crystal, space group, case, functional, isotropic hyperfine parameter A_iso of ¹⁴N [MHz], nitrogen-14 anisotropic hyperfine parameter (A∥ − a)/2 [MHz], ¹⁴N NQCC [MHz], nuclear quadrupole coupling asymmetry η, spin density integrated over the atom's Voronoi cell [electrons], s-projected spin magnetization within the atom's PAW sphere [electrons]
wurtzite AlN, P63mc, "Li on Al's site next to Mg on Al's site, charge -1, spin 1, about Cs symmetry, nucleus: N with 3 Al at 1.82 to 1.85 Å and 1 Li at 1.92 Å, 3.23 Å from the atom with the most spin, mean of 2 alike", HSE06, 2.48, 1.35, -0.53, 0.32, 0.062, 0.003